According to GAM, a neutral vacancy on the copper sublattice (V_Cu) (site 3 of 4) in orthorhombic InCu6Si (Pmm2, orthorhombic) (vs. pure elements, 32 atoms/cell) (remark: doubtful: it includes the strain energy of another functional's geometry) has a formation energy of 1.46 eV. According to LDA, a neutral P vacancy in NaGeP (P63mc) (24-atom cell, from the pure elements) (remark: doubtful: it includes the strain energy of another functional's geometry) has a formation energy of 1.81 eV.